DFT results

[MACE-MPA-0 (machine-learned potential)] tetragonal Sr₃HfZrO₇ in I4mm: mean atomic volume = 15 Å³/atom
[PET-OMat-S (machine-learned potential)] orthorhombic FeNi₇ in Cmmm, +1.2% uniaxial strain along [001]: E_strain = 1.176 meV/atom, axial stress under uniaxial loading (tensile positive) = 2.816 GPa
[DFT (PBEsol)] hexagonal Ru₅Co in P6̄m2: calculated bandgap energy = 0.0 eV
[PBE+SOC] simple cubic Bi, at 2 GPa: calculated bandgap energy = 0.0 eV [experimental value: Bi (phase not stated): band gap = 0.8 eV (monolayer, planar honeycomb bonded to SiC(0001), topologically nontrivial gap)]
[SevenNet-0 (machine-learned potential)] rhombohedral InGa₅Sb₆ in R3: G_VRH = 14.60 GPa, Hill Young's modulus EH = 38.93 GPa, stiffness matrix element C11 = 58.98 GPa, stiffness matrix element C12 = 30.74 GPa, stiffness matrix element C13 = 27.17 GPa, stiffness matrix element C33 = 62.94 GPa
[DFT (PBEsol)] trigonal ordered Sn₀.₅Si₀.₅C in P3m1, +3% uniaxial strain along [1-100]: me* = 0.39 m0
[DFT (PBE)] orthorhombic Pt₄Co₂Ge₃ in Amm2: mean density of states in a window of roughly ±0.2 eV centred on EF = 0.656 states/eV per atom, spin polarization near the Fermi level = -42.36 %, largest atomic spin magnetic moment = 0.798 Bohr magnetons
[DFT (PBEsol)] HfMoTi2O8 in C2/m: Mo-site bond length averaged over the 6 nearest neighbours = 1.994 angstrom
[DFT-LDA] rhombohedral ordered ZnS₀.₆Se₀.₄ in R3m, -1.2% uniaxial strain along [1-100]: unit-cell parameter a = 3.795 angstrom, lattice constant c = 47.11 angstrom, mass density = 4.883 g/cm3, ⟨dNN⟩ = 2.324 angstrom, smallest first-neighbour distance of selenium = 2.373 angstrom, first-shell Se bond distance (max.) = 2.413 angstrom
[BLYP] rhombohedral CoCuSi₄ in R3̄m, +4.5% biaxial strain in the (0001) plane: mean atomic volume = 16 Å³/atom
[DFT (PBEsol)] rhombohedral ScGa₂AlO₆ in R3, +2.4% uniaxial strain along [0001], other dimensions held: calculated bandgap energy = 3.9 eV
[HSE06@PBE] monoclinic ordered GeS₀.₁₂₅Se₀.₈₇₅ in Pm, -2.4% uniaxial strain along [010]: calculated direct gap Eg,dir = 1.333 eV